LaAg3P2S8 (space group C2/c), point defect Cl_S, 8f position, fractional coordinates 0.14, 0.25, 0.31, synthesis conditions most favouring the defect
functional: r²SCAN with HSE06 band edges
remark: further charges may be stable
E_f(q = +1, EF = E_VBM): 0.06 eV
E_f(q = 0, EF = E_VBM): 1.56 eV
E_f(q = -1, EF = E_VBM): 3.05 eV

β-Si3N4, O_N–H_i center
functional: HSE06
remark: the host may rearrange around O_N–H_i(0)
binding energy of the complex (isolated defects minus complex) for O_N• + H_i′ ⇌ (O_N–H_i)×: 2.62 eV

ordered Ba0.25Sr0.75O (space group Cmmm), point defect Li_Sr, 4f site at (0.25, 0.25, 0.5), at the chemical potential limit giving the lowest defect formation energy
functional: r²SCAN with HSE06 band edges
E_f(q = +1, EF = E_VBM): 1.43 eV
E_f(q = 0, EF = E_VBM): 1.64 eV
E_f(q = -1, EF = E_VBM): 2.36 eV

Y3ScO6 (space group Cmc2_1), point defect Zr_Sc, in the growth limit that most favours this defect
functional: r²SCAN with HSE06 band edges
ΔHf (EF = E_VBM + Eg/2): -1.11 eV